Ba2Zn3Ga [Fmmm] by DFT-r2SCAN => Drude plasma frequency 3.17 eV, root-mean-square Fermi velocity 3.38 ×10⁵ m/s, electrical resistivity times electron MFP 20.7 ×10⁻¹⁶ Ω m², minimum plasma frequency 2.63 eV, largest intraband plasma frequency 3.60 eV, resistivity × MFP along the best axis 17.1 ×10⁻¹⁶ Ω m²